Relaxed structures from a DFT study of interstitial H in amorphous In-Al-Zn oxide (In:Al:Zn = 3:1:2)

They can include metastable forms and reference structures, such as a clean host or a free molecule. Learned potentials proposed many of the starting structures, and made any amorphous part.

A periodic cell (Al11HIn33O88Zn22, charge +1), relaxed in r2SCAN:
155
Lattice="12.4592 0 0 0 12.4592 0 0 0 12.4592" pbc="T T T"
O 1.544 10.631 0.021
In 5.906 10.589 0.012
O 7.588 12.117 0.101
Zn 12.124 9.934 0.153
Zn 8.874 10.536 0.154
O 4.81 12.417 0.299
O 11.074 5.299 0.444
Zn 11.786 0.046 0.54
In 4.511 3.765 0.553
H 11.814 4.676 0.553
Zn 8.703 1.006 0.976
O 5.792 2.121 1.071
O 11.508 8.416 1.203
O 0.454 3.303 1.384
O 8.414 3.879 1.376
O 8.587 6.863 1.493
Zn 2.14 2.159 1.626
O 2.885 9.12 1.622
O 10.454 0.856 1.749
O 1.607 6.327 1.672
O 2.06 0.273 1.833
Al 5.673 0.504 1.925
O 5.18 5.577 1.862
In 3.711 7.246 1.873
O 12.072 11.116 1.953
O 3.045 3.878 2.075
Al 1.426 4.672 2.127
O 9.006 10.174 2.099
O 5.905 11.112 2.202
Zn 7.085 2.934 2.331
In 9.85 5.073 2.309
Zn 0.312 7.5 2.413
In 1.547 10.518 2.469
In 9.877 8.306 2.619
O 7.48 0.987 2.716
In 6.98 6.544 2.893
O 5.725 8.229 2.898
In 11.811 2.01 2.95
O 11.046 6.624 3.219
In 10.411 11.443 3.228
O 4.522 0.745 3.268
In 7.213 9.9 3.341
O 10.794 3.635 3.658
In 4.416 4.873 3.723
O 0.954 8.806 3.656
Zn 4.577 11.171 3.692
Zn 2.593 0.619 3.847
O 1.275 2.022 3.873
O 6.067 3.336 3.861
O 1.086 4.734 3.882
O 3.449 6.837 3.949
O 8.424 5.302 3.957
O 8.24 8.119 4.179
O 2.688 11.126 4.17
O 11.389 0.46 4.379
Al 7.858 0.684 4.441
O 10.544 9.642 4.409
O 8.497 11.473 4.497
Zn 11.999 5.63 4.599
Al 1.781 3.416 4.808
O 3.511 3.523 4.921
O 5.857 5.922 4.854
Zn 1.991 7.621 4.928
O 5.694 10.102 4.932
In 4.994 8.021 5.002
In 4.918 1.964 5.106
Zn 12.165 8.972 5.152
O 6.35 0.482 5.282
In 7.465 3.925 5.313
O 8.655 2.064 5.375
Zn 10.496 3.254 5.55
In 9.036 6.66 5.597
O 0.289 7.153 5.795
O 3.308 0.802 5.875
O 10.662 5.235 5.987
O 3.122 8.799 6.065
In 9.243 10.064 6.109
In 11.912 0.064 6.333
O 0.392 10.452 6.254
In 2.545 10.93 6.301
O 1.399 3.4 6.5
In 6.034 11.428 6.627
O 5.913 3.239 6.685
O 7.803 5.417 6.781
O 9.827 8.159 6.907
O 5.487 7.485 7.007
O 10.063 11.8 6.972
O 11.082 2.126 7.075
In 5.392 5.337 7.052
O 3.277 5.84 7.124
O 7.445 10.047 7.44
O 1.217 0.064 7.517
In 9.129 1.224 7.492
In 2.414 1.77 7.487
In 11.809 6.321 7.498
O 4.214 11.165 7.556
Al 2.166 4.588 7.687
O 7.191 0.406 7.919
In 3.493 7.845 7.941
Zn 0.235 9.924 8.078
Zn 6.66 8.331 8.309
Zn 6.46 2.388 8.407
O 3.294 3.406 8.423
O 0.588 4.942 8.381
Zn 12.015 3.234 8.514
O 8.442 2.928 8.683
In 8.251 5.162 8.842
O 12.129 8.109 8.787
O 10.283 5.836 8.866
O 2.077 9.427 8.874
O 6.098 5.018 9.05
In 9.905 8.043 9.164
In 7.772 11.301 9.227
O 1.059 2.192 9.34
O 4.923 8.746 9.258
O 7.931 7.36 9.363
O 12.046 11.111 9.463
O 2.361 6.874 9.626
O 9.396 10.052 9.64
In 4.092 10.706 9.599
In 0.914 0.162 9.739
O 9.551 0.306 9.668
Al 1.168 8.162 9.77
O 5.396 2.009 9.946
Zn 3.694 2.87 10.228
Al 10.477 11.327 10.16
O 2.893 12.293 10.218
Zn 9.56 2.206 10.266
O 11.178 3.316 10.413
O 6.046 11.429 10.364
Al 5.652 5.239 10.72
Zn 10.566 5.196 10.78
O 3.929 4.862 11.076
O 8.593 5.032 11.066
Zn 4.862 8.051 11.07
Al 2.529 5.983 11.165
O 10.206 7.375 11.18
In 0.712 3.015 11.394
In 6.295 1.036 11.474
O 1.117 5.041 11.546
O 6.114 6.736 11.486
O 0.89 8.339 11.501
O 4.044 9.791 11.625
O 0.492 0.887 11.759
O 8.289 2.129 11.762
O 6.244 4.044 11.848
In 8.134 7.261 11.755
O 10.641 11.123 11.922
O 2.925 2.381 12.057
Al 7.937 3.819 12.149
Zn 11.827 7.111 12.241
O 3.269 7.325 12.157
O 7.484 9.251 12.174
In 2.713 0.015 12.3
Al 2.49 9.081 12.339

A periodic cell (Al11HIn33O88Zn22, charge +1), relaxed in HSE06:
155
Lattice="12.4592 0 0 0 12.4592 0 0 0 12.4592" pbc="T T T"
O 1.561 10.62 0.042
In 5.917 10.59 0.01
O 7.589 12.126 0.112
Zn 12.133 9.944 0.17
Zn 8.876 10.541 0.177
O 4.824 12.406 0.293
O 11.073 5.317 0.429
Zn 11.791 0.05 0.539
In 4.5 3.748 0.548
H 11.823 4.712 0.529
Zn 8.71 1.018 0.989
O 5.793 2.112 1.066
O 11.493 8.434 1.22
O 0.439 3.294 1.391
O 8.418 3.88 1.38
O 8.577 6.868 1.505
Zn 2.117 2.159 1.585
O 2.879 9.088 1.62
O 1.591 6.313 1.679
O 2.092 0.269 1.821
O 10.47 0.858 1.757
Al 5.69 0.493 1.92
O 5.165 5.601 1.879
In 3.652 7.202 1.867
O 12.095 11.126 1.965
O 3.041 3.879 2.053
Al 1.418 4.655 2.121
O 9.017 10.174 2.123
O 5.922 11.106 2.2
Zn 7.077 2.932 2.329
In 9.839 5.078 2.313
Zn 0.301 7.503 2.412
In 1.565 10.509 2.465
In 9.867 8.305 2.637
O 7.486 0.993 2.722
In 6.98 6.557 2.905
In 11.803 2.017 2.966
O 5.767 8.243 2.954
O 11.039 6.62 3.207
In 10.431 11.44 3.235
O 4.544 0.74 3.267
In 7.219 9.905 3.359
O 10.78 3.635 3.652
In 4.425 4.884 3.729
O 0.959 8.805 3.653
Zn 4.596 11.185 3.7
Zn 2.607 0.622 3.828
O 1.272 2.017 3.857
O 6.069 3.344 3.862
O 1.076 4.728 3.873
O 3.458 6.842 3.95
O 8.413 5.314 3.962
O 8.27 8.127 4.197
O 2.695 11.127 4.165
O 11.395 0.455 4.385
Al 7.853 0.689 4.448
O 10.552 9.66 4.425
O 8.497 11.481 4.502
Zn 11.998 5.646 4.599
Al 1.787 3.411 4.782
O 3.513 3.515 4.88
O 5.852 5.917 4.869
Zn 1.996 7.63 4.93
O 5.699 10.114 4.947
In 4.997 8.025 5.005
In 4.924 1.97 5.096
Zn 12.178 8.987 5.154
O 6.349 0.491 5.294
In 7.447 3.942 5.313
O 8.638 2.08 5.379
Zn 10.48 3.271 5.551
In 9.031 6.665 5.61
O 0.285 7.156 5.802
O 3.318 0.816 5.865
O 10.659 5.255 5.987
O 3.129 8.798 6.072
In 9.242 10.075 6.111
In 11.908 0.057 6.335
O 0.412 10.455 6.272
In 2.553 10.926 6.291
O 1.416 3.405 6.474
In 6.031 11.438 6.632
O 5.903 3.255 6.681
O 7.809 5.415 6.782
O 9.802 8.174 6.91
O 5.476 7.483 7.003
O 10.061 11.81 6.963
O 11.07 2.123 7.065
In 5.395 5.345 7.061
O 3.288 5.829 7.148
O 7.441 10.067 7.441
O 1.213 0.08 7.501
In 9.127 1.23 7.477
In 2.397 1.775 7.451
In 11.808 6.321 7.502
O 4.21 11.17 7.555
Al 2.167 4.578 7.682
O 7.204 0.408 7.913
In 3.484 7.839 7.941
Zn 0.247 9.916 8.098
O 0.58 4.929 8.35
Zn 6.651 8.341 8.3
Zn 6.472 2.391 8.404
O 3.271 3.38 8.418
Zn 12.006 3.222 8.513
O 8.45 2.93 8.67
In 8.249 5.173 8.84
O 12.121 8.096 8.795
O 10.277 5.844 8.867
O 2.072 9.394 8.875
O 6.105 5.012 9.055
In 9.888 8.045 9.158
O 4.904 8.742 9.25
In 7.787 11.313 9.218
O 1.046 2.177 9.334
O 7.924 7.36 9.347
O 12.045 11.138 9.452
O 2.35 6.852 9.626
O 9.4 10.057 9.63
In 4.115 10.701 9.599
In 0.93 0.16 9.734
O 9.54 0.297 9.672
Al 1.164 8.139 9.775
O 5.427 2.009 9.963
Zn 3.719 2.87 10.219
Al 10.479 11.326 10.159
O 2.887 12.249 10.23
Zn 9.54 2.203 10.26
O 11.172 3.304 10.41
O 6.066 11.418 10.357
Al 5.667 5.236 10.727
Zn 10.545 5.177 10.778
O 3.944 4.855 11.073
O 8.576 5.027 11.062
Zn 4.842 8.037 11.062
Al 2.531 5.959 11.157
O 10.162 7.39 11.172
In 0.708 2.994 11.368
In 6.303 1.031 11.489
O 1.145 4.99 11.54
O 6.119 6.742 11.471
O 0.88 8.337 11.5
O 4.057 9.781 11.633
O 0.506 0.885 11.754
O 8.284 2.136 11.77
In 8.119 7.273 11.76
O 6.239 4.059 11.88
O 10.647 11.121 11.92
O 2.943 2.362 12.049
O 3.256 7.309 12.149
Al 7.933 3.822 12.159
Zn 11.765 7.156 12.241
O 7.485 9.255 12.191
Al 2.493 9.07 12.336
In 2.731 12.457 12.301

A periodic cell (Al11In33O88Zn22), relaxed in r2SCAN:
154
Lattice="12.4592 0 0 0 12.4592 0 0 0 12.4592" pbc="T T T"
O 1.533 10.622 0.049
O 7.564 12.092 0.034
Zn 12.113 9.909 0.11
Zn 8.843 10.47 0.115
O 4.776 12.414 0.264
In 4.412 3.65 0.415
O 11.097 5.338 0.404
Zn 11.736 0.015 0.516
Zn 8.655 0.952 0.948
O 5.758 2.102 1.033
O 0.417 3.056 1.292
O 11.478 8.493 1.291
O 8.312 3.996 1.37
O 8.563 6.954 1.516
Al 1.301 4.697 1.58
O 2.942 9.155 1.622
O 10.398 0.833 1.72
O 1.606 6.427 1.686
O 2.102 0.226 1.839
Zn 2.127 2.121 1.838
O 5.148 5.612 1.826
Al 5.62 0.5 1.901
O 2.972 3.897 1.909
In 3.621 7.226 1.879
O 12.058 11.149 1.95
O 8.963 10.185 2.079
In 9.903 5.117 2.184
O 5.863 11.116 2.183
Zn 7.058 2.921 2.278
In 1.529 10.519 2.441
Zn 0.265 7.493 2.452
O 7.439 0.985 2.682
In 9.849 8.358 2.693
In 6.936 6.456 2.792
In 11.755 2.029 2.899
O 5.832 8.214 2.962
In 10.382 11.474 3.198
O 4.486 0.753 3.252
O 10.991 6.661 3.273
In 7.185 9.922 3.338
O 10.689 3.621 3.609
O 0.962 4.679 3.575
In 4.378 4.861 3.641
O 0.974 8.805 3.664
Zn 4.529 11.163 3.66
O 1.248 1.989 3.83
O 6.045 3.33 3.811
Zn 2.566 0.583 3.916
O 8.416 5.376 3.911
O 3.468 6.842 3.962
O 2.654 11.101 4.181
O 11.34 0.497 4.367
Al 7.826 0.694 4.413
O 8.31 8.336 4.435
O 10.613 9.703 4.389
O 8.467 11.489 4.45
Zn 12.014 5.566 4.544
Al 1.707 3.492 4.625
O 3.444 3.505 4.785
O 5.828 5.844 4.855
Zn 1.99 7.603 4.927
O 5.637 10.117 4.917
In 5.019 8.003 4.999
In 4.896 1.983 5.074
Zn 12.17 8.924 5.157
O 6.319 0.489 5.258
In 7.434 3.973 5.25
O 8.614 2.076 5.351
Zn 10.462 3.221 5.517
In 9.07 6.643 5.576
O 0.294 7.091 5.793
O 3.305 0.808 5.854
O 10.681 5.196 5.977
In 9.173 9.953 6.014
O 3.108 8.774 6.074
O 1.351 3.507 6.346
O 0.379 10.398 6.283
In 2.516 10.876 6.296
In 11.835 12.44 6.302
O 5.89 3.241 6.64
In 5.996 11.432 6.6
O 7.842 5.397 6.766
O 9.904 8.101 6.926
O 9.978 11.741 6.913
In 5.368 5.321 7.028
O 5.462 7.457 6.993
O 11.051 2.099 7.068
O 3.241 5.853 7.133
In 2.284 1.816 7.345
O 1.161 0.077 7.446
O 7.394 10.023 7.405
In 9.102 1.2 7.461
In 11.759 6.291 7.514
O 4.179 11.137 7.541
Al 2.11 4.598 7.628
O 7.16 0.403 7.891
In 3.447 7.818 7.951
Zn 0.207 9.841 8.095
O 3.243 3.387 8.305
Zn 6.634 8.315 8.28
Zn 6.448 2.412 8.374
O 0.549 4.891 8.387
Zn 11.969 3.193 8.541
O 8.436 2.914 8.681
In 8.278 5.159 8.836
O 12.101 8.062 8.823
O 2.053 9.325 8.898
O 6.11 4.972 9.005
O 10.316 5.81 9.018
In 9.879 8.043 9.18
O 4.889 8.699 9.247
In 7.737 11.287 9.18
O 1.054 2.187 9.329
O 7.909 7.332 9.306
O 12.015 11.098 9.415
O 9.535 0.299 9.636
O 9.353 10.065 9.588
In 4.07 10.672 9.582
In 0.898 0.148 9.671
O 2.233 6.748 9.711
Al 1.118 8.095 9.835
O 5.373 2 9.897
Zn 3.606 2.774 10.096
Al 10.45 11.312 10.13
O 2.85 12.23 10.19
Zn 9.522 2.172 10.264
O 6.011 11.416 10.321
O 11.185 3.231 10.442
Al 5.637 5.201 10.667
O 3.921 4.828 10.989
Zn 10.561 5.06 10.956
O 8.567 5.047 11.077
Zn 4.852 8.035 11.075
O 10.065 7.703 11.25
Al 2.546 5.931 11.253
In 6.261 1.019 11.431
O 6.095 6.699 11.44
In 0.656 2.911 11.503
O 0.844 8.35 11.55
O 4.017 9.769 11.598
O 0.456 0.78 11.707
O 8.269 2.139 11.775
O 6.202 4.009 11.809
In 8.082 7.277 11.755
O 2.916 2.282 11.912
O 10.607 11.089 11.892
Al 7.89 3.829 12.143
O 1.404 4.84 12.06
O 3.269 7.319 12.159
O 7.39 9.246 12.16
In 2.66 0.034 12.275
Al 2.473 9.078 12.348
Zn 11.538 7.148 12.37
In 5.853 10.594 12.456

A periodic cell (Al11HIn33O88Zn22, net moment 1 μB), relaxed in r2SCAN:
155
Lattice="12.4592 0 0 0 12.4592 0 0 0 12.4592" pbc="T T T"
In 5.874 10.619 0.045
O 7.637 12.101 0.044
Zn 12.159 9.858 0.146
Zn 8.908 10.439 0.129
O 1.709 10.708 0.336
O 4.799 12.448 0.307
In 4.571 3.702 0.46
Zn 11.913 12.416 0.615
O 11.263 5.365 0.736
Al 0.522 4.91 0.846
Zn 8.764 0.94 0.955
O 5.891 2.108 1
O 0.367 3.156 1.139
O 11.447 8.367 1.262
O 8.428 3.987 1.401
O 1.383 6.178 1.641
O 8.626 6.947 1.551
O 10.515 0.826 1.749
O 2.922 8.916 1.675
O 1.841 0.636 1.844
O 5.275 5.673 1.811
In 3.405 6.911 1.795
Al 5.677 0.535 1.91
Zn 2.137 2.525 1.871
O 3.286 3.987 2.004
O 12.089 10.993 1.982
O 9.009 10.221 2.112
O 5.903 11.166 2.212
Zn 7.151 2.929 2.295
In 9.882 5.132 2.385
Zn 0.195 7.368 2.497
In 1.537 10.284 2.54
O 7.519 0.999 2.691
In 6.957 6.518 2.834
In 9.864 8.403 2.771
In 11.875 2.047 2.896
O 5.98 8.303 3.07
O 4.481 0.799 3.207
In 10.448 11.504 3.23
In 7.222 9.997 3.394
O 10.946 6.701 3.453
In 4.458 4.831 3.642
O 10.902 3.696 3.679
O 0.989 8.598 3.708
Zn 4.537 11.266 3.686
Zn 2.48 0.696 3.779
O 1.299 2.331 3.844
O 6.109 3.304 3.813
O 3.552 6.816 3.887
O 8.43 5.4 3.978
O 2.62 11.176 4.101
O 11.513 0.502 4.349
Al 7.869 0.736 4.431
O 1.288 5.236 4.429
O 10.675 9.744 4.412
O 8.386 8.398 4.516
O 8.519 11.534 4.479
Zn 11.956 5.606 4.736
Al 1.812 3.661 4.873
O 5.872 5.825 4.878
Zn 1.954 7.177 4.949
O 5.601 10.202 4.942
O 3.555 3.586 4.985
In 4.969 8.061 4.957
In 4.907 1.983 5.054
Zn 12.224 8.934 5.181
O 6.353 0.521 5.255
In 7.433 4.006 5.293
O 8.672 2.116 5.357
Zn 10.491 3.239 5.548
In 9.088 6.696 5.654
O 3.307 0.777 5.766
O 0.268 7.264 6.038
O 3.071 8.729 5.996
In 9.21 9.997 6.032
O 10.639 5.198 6.116
O 0.406 10.455 6.24
In 2.549 10.852 6.247
In 11.911 0.011 6.32
O 1.399 3.352 6.551
In 6.003 11.474 6.617
O 5.928 3.244 6.665
O 7.828 5.452 6.797
O 10.031 11.781 6.906
In 5.351 5.337 7.005
O 5.434 7.487 6.965
O 9.874 8.186 6.994
O 11.095 2.076 7.058
O 3.236 5.821 7.19
In 2.455 1.722 7.4
O 7.39 10.062 7.433
O 1.258 0.033 7.469
In 9.146 1.212 7.481
In 11.827 6.328 7.627
O 4.178 11.194 7.555
Al 2.154 4.534 7.727
O 7.192 0.444 7.898
In 3.419 7.853 7.899
Zn 0.164 9.832 8.019
Zn 6.605 8.338 8.264
Zn 6.497 2.44 8.38
Zn 12.086 3.119 8.441
O 3.323 3.345 8.389
O 0.581 4.872 8.465
O 8.487 2.962 8.693
In 8.255 5.2 8.843
O 2.052 9.425 8.821
O 12.075 8.138 8.924
O 6.117 4.987 8.999
O 10.266 5.924 8.975
In 9.833 8.135 9.181
O 4.859 8.71 9.243
In 7.739 11.329 9.195
O 1.096 2.086 9.308
O 7.876 7.368 9.341
O 12.003 11.093 9.372
O 9.567 0.332 9.646
O 2.229 6.869 9.647
O 9.344 10.134 9.63
In 4.101 10.688 9.604
In 0.997 0.019 9.66
Al 1.149 8.25 9.843
O 5.479 2.016 9.939
Zn 3.718 2.759 10.162
Al 10.483 11.348 10.168
Zn 9.572 2.191 10.263
O 2.916 12.221 10.31
O 11.25 3.224 10.393
O 6.031 11.428 10.358
Zn 10.7 5.046 10.7
Al 5.651 5.21 10.653
O 3.945 4.828 10.974
H 11.776 6.355 10.956
O 8.748 5.107 11.138
Al 2.552 5.926 11.097
Zn 4.808 8.024 11.069
In 0.753 2.761 11.346
O 9.921 8.016 11.319
O 6.067 6.711 11.428
In 6.352 1.026 11.467
O 0.971 8.642 11.531
O 0.494 0.69 11.669
O 1.242 4.87 11.669
O 4.072 9.744 11.651
O 8.371 2.171 11.803
O 6.323 4.073 11.794
In 8.008 7.306 11.795
O 2.945 2.357 11.927
O 10.681 11.088 11.923
O 3.202 7.242 12.122
Al 8.014 3.867 12.164
O 7.391 9.262 12.244
Zn 11.201 7.108 12.331
In 2.675 0.144 12.416
Al 2.539 9.123 12.413

A periodic cell (Al11HIn33O88Zn22, net moment 1 μB), relaxed in HSE06:
155
Lattice="12.4592 0 0 0 12.4592 0 0 0 12.4592" pbc="T T T"
In 2.717 0.16 0.004
Al 2.572 9.142 0.015
In 5.912 10.581 0.032
O 7.652 12.107 0.069
Zn 12.207 9.819 0.194
Zn 8.928 10.508 0.236
O 4.844 12.42 0.301
In 4.52 3.616 0.401
O 11.096 5.287 0.441
Zn 10.528 7.128 0.442
O 1.866 10.739 0.506
Zn 11.981 12.4 0.644
Al 0.37 4.937 0.679
Zn 8.78 0.969 0.975
O 5.884 2.096 0.994
O 0.297 3.204 1.072
O 8.33 4.112 1.406
O 11.449 8.453 1.383
O 1.227 6.111 1.575
O 8.859 6.993 1.604
O 10.55 0.82 1.744
In 3.29 6.699 1.749
O 2.825 8.722 1.702
O 1.879 0.819 1.81
O 5.369 5.661 1.818
Al 5.722 0.505 1.895
Zn 2.068 2.728 1.893
O 3.285 4.178 1.908
O 12.17 11.019 2.028
O 9.054 10.229 2.183
O 5.947 11.132 2.195
Zn 7.126 2.936 2.281
In 9.879 5.062 2.471
Zn 0.217 7.363 2.513
In 7.06 6.525 2.64
In 1.569 10.189 2.603
O 7.539 1.014 2.685
In 11.883 2.04 2.898
In 9.945 8.463 2.967
O 6.133 8.264 3.123
O 4.53 0.777 3.187
In 10.511 11.532 3.24
In 7.262 10.016 3.423
O 10.983 6.642 3.456
In 4.564 4.844 3.638
Zn 2.507 0.715 3.694
O 10.844 3.634 3.671
Zn 4.587 11.274 3.698
O 1.29 2.41 3.799
O 6.135 3.287 3.828
O 3.615 6.791 3.835
O 0.979 8.547 3.784
O 8.395 5.452 3.981
O 2.659 11.174 4.069
O 11.553 0.519 4.366
Al 7.878 0.763 4.432
O 1.319 5.296 4.434
O 10.762 9.807 4.471
O 8.563 11.58 4.486
O 8.462 8.466 4.599
Al 1.836 3.713 4.836
O 3.57 3.566 4.875
Zn 12.024 5.742 4.862
In 5.033 8.004 4.933
O 5.641 10.184 4.945
In 4.92 1.973 5.042
O 5.861 5.75 5.012
Zn 2.025 7.186 4.952
O 6.362 0.508 5.247
In 7.406 4.041 5.316
Zn 12.269 8.92 5.293
O 8.667 2.135 5.372
Zn 10.52 3.28 5.58
O 3.294 0.774 5.702
In 9.106 6.693 5.661
O 3.112 8.723 5.963
In 9.236 10.063 6.012
O 10.686 5.229 6.183
O 0.314 7.245 6.158
In 2.601 10.857 6.209
In 11.935 0.024 6.33
O 0.474 10.483 6.255
O 1.422 3.371 6.501
In 6.037 11.468 6.617
O 5.926 3.221 6.667
O 7.938 5.431 6.824
O 9.957 8.226 6.907
O 10.065 11.795 6.942
In 5.314 5.308 7.045
O 5.416 7.479 6.963
O 11.111 2.08 7.067
O 3.234 5.814 7.228
In 2.446 1.72 7.319
In 9.154 1.23 7.427
O 1.266 0.056 7.487
O 7.442 10.085 7.459
O 4.206 11.209 7.542
Al 2.17 4.501 7.712
In 11.879 6.291 7.759
O 7.226 0.437 7.885
In 3.4 7.867 7.867
Zn 0.225 9.895 8.045
Zn 6.565 8.391 8.2
O 3.355 3.297 8.307
Zn 6.508 2.398 8.364
Zn 12.1 3.066 8.495
O 0.623 4.807 8.493
O 8.514 2.925 8.698
In 8.343 5.131 8.837
O 2.073 9.45 8.802
O 6.182 4.974 8.97
O 12.077 8.183 8.961
In 9.864 8.289 8.96
O 10.354 5.923 9.204
O 7.943 7.439 9.22
O 4.83 8.722 9.222
In 7.79 11.362 9.209
O 1.161 2.077 9.336
O 12.013 11.13 9.396
O 2.197 6.917 9.63
In 4.138 10.697 9.601
In 1.052 0.015 9.668
O 9.526 0.261 9.721
O 9.351 10.104 9.746
O 5.5 1.985 9.942
Al 1.168 8.322 9.864
Zn 3.714 2.711 10.09
Al 10.511 11.331 10.233
Zn 9.52 2.118 10.283
O 11.248 3.077 10.406
O 6.073 11.392 10.368
O 2.941 12.167 10.361
Al 5.595 5.159 10.584
H 10.214 6.85 10.581
O 3.885 4.793 10.843
Zn 10.619 4.79 10.941
Al 2.494 5.882 11.018
Zn 4.629 7.947 11.005
O 8.627 5.107 11.098
O 9.992 7.643 11.134
O 5.98 6.696 11.3
In 0.776 2.709 11.355
In 7.855 7.427 11.367
In 6.348 1 11.478
O 1.145 4.865 11.546
O 1.051 8.789 11.525
O 0.549 0.647 11.677
O 4.12 9.688 11.705
O 6.235 4.065 11.776
O 8.35 2.212 11.852
O 2.975 2.356 11.892
O 10.724 11.036 11.972
O 3.151 7.134 12.107
Al 7.918 3.9 12.174
O 7.486 9.245 12.239

A periodic cell (Al11HIn33O88Zn22, charge -1), relaxed in r2SCAN:
155
Lattice="12.4592 0 0 0 12.4592 0 0 0 12.4592" pbc="T T T"
In 5.872 10.632 0.047
O 7.65 12.085 0.009
Zn 12.15 9.834 0.142
Zn 8.924 10.34 0.078
O 4.806 12.456 0.31
O 1.748 10.735 0.382
In 4.581 3.707 0.456
Zn 11.914 12.403 0.606
O 11.241 5.354 0.826
Zn 8.771 0.905 0.934
Al 0.486 4.906 0.858
O 5.894 2.111 1
O 0.361 3.138 1.146
O 11.474 8.36 1.262
O 8.414 4.006 1.402
O 8.61 6.954 1.577
O 10.513 0.819 1.743
O 1.383 6.151 1.662
O 2.924 8.905 1.681
O 5.279 5.677 1.809
In 3.391 6.897 1.791
Al 5.678 0.542 1.914
O 1.841 0.656 1.852
Zn 2.134 2.542 1.869
O 3.309 3.977 2.013
O 12.091 10.997 1.978
O 9.01 10.216 2.088
O 5.904 11.177 2.219
Zn 7.159 2.929 2.289
In 9.887 5.128 2.406
Zn 0.182 7.351 2.49
In 1.531 10.274 2.546
O 7.519 0.997 2.685
In 9.877 8.402 2.745
In 11.88 2.042 2.888
In 6.956 6.52 2.851
O 5.972 8.307 3.07
O 4.479 0.806 3.208
In 10.446 11.5 3.217
In 7.227 9.99 3.38
O 10.928 6.721 3.506
In 4.466 4.833 3.64
O 10.904 3.677 3.697
O 0.983 8.588 3.71
Zn 4.535 11.272 3.688
Zn 2.478 0.701 3.778
O 6.12 3.305 3.814
O 1.3 2.335 3.854
O 3.55 6.814 3.886
O 8.432 5.392 3.989
O 2.616 11.179 4.106
O 11.519 0.494 4.343
Al 7.87 0.731 4.425
O 1.29 5.238 4.447
O 10.67 9.748 4.406
O 8.379 8.402 4.514
O 8.517 11.53 4.464
Zn 11.959 5.608 4.749
Al 1.816 3.663 4.879
O 5.874 5.836 4.869
Zn 1.948 7.182 4.944
O 5.596 10.206 4.939
O 3.56 3.595 4.987
In 4.961 8.068 4.951
In 4.911 1.99 5.054
O 6.352 0.52 5.247
Zn 12.208 8.923 5.177
In 7.45 3.995 5.298
O 8.673 2.105 5.356
Zn 10.509 3.232 5.557
In 9.101 6.7 5.655
O 3.318 0.785 5.768
O 3.068 8.728 5.991
In 9.204 9.991 6.03
O 10.641 5.191 6.119
O 0.274 7.273 6.057
O 0.394 10.45 6.237
In 11.907 0.005 6.318
In 2.535 10.843 6.252
O 1.407 3.346 6.554
In 5.992 11.479 6.613
O 5.929 3.245 6.659
O 7.819 5.454 6.791
O 10.02 11.785 6.891
In 5.368 5.346 6.998
O 5.424 7.494 6.957
O 9.866 8.196 7.003
O 11.102 2.067 7.06
O 3.245 5.816 7.198
In 2.459 1.719 7.404
O 7.375 10.069 7.426
O 1.265 0.026 7.458
In 9.145 1.211 7.487
In 11.813 6.342 7.638
O 4.169 11.192 7.554
Al 2.155 4.534 7.73
O 7.183 0.449 7.892
In 3.407 7.847 7.899
Zn 0.145 9.818 8.014
Zn 6.597 8.344 8.254
Zn 6.499 2.457 8.384
Zn 12.085 3.122 8.448
O 3.325 3.343 8.394
O 0.579 4.874 8.452
O 8.486 2.962 8.68
In 8.263 5.208 8.845
O 2.043 9.403 8.801
O 10.237 5.949 8.934
O 12.059 8.153 8.937
O 6.12 4.966 8.991
In 9.811 8.131 9.231
O 4.847 8.701 9.243
In 7.727 11.336 9.19
O 1.105 2.08 9.305
O 7.85 7.366 9.319
O 11.992 11.117 9.341
O 9.569 0.354 9.64
O 9.34 10.158 9.599
In 4.096 10.678 9.603
In 0.999 0.016 9.658
O 2.216 6.854 9.661
O 5.481 2.012 9.938
Al 1.137 8.238 9.851
Zn 3.719 2.757 10.165
Al 10.478 11.364 10.153
Zn 9.585 2.222 10.259
O 6.019 11.429 10.347
O 2.912 12.208 10.314
O 11.259 3.242 10.374
Al 5.659 5.198 10.645
Zn 10.791 5.121 10.67
O 3.953 4.821 10.971
H 11.909 6.322 10.982
O 8.776 5.1 11.119
Al 2.548 5.91 11.111
Zn 4.809 8.019 11.075
In 0.749 2.762 11.348
O 6.062 6.697 11.423
O 9.832 8.077 11.367
In 6.366 1.034 11.468
O 1.01 8.719 11.513
O 0.494 0.689 11.666
O 1.293 4.818 11.72
O 4.079 9.743 11.651
O 8.383 2.173 11.804
O 6.339 4.066 11.786
In 7.995 7.289 11.822
O 2.962 2.344 11.929
O 10.686 11.081 11.905
O 3.2 7.235 12.124
Al 8.039 3.877 12.157
Zn 11.196 7.1 12.281
O 7.335 9.242 12.274
In 2.681 0.156 12.426
Al 2.549 9.148 12.42
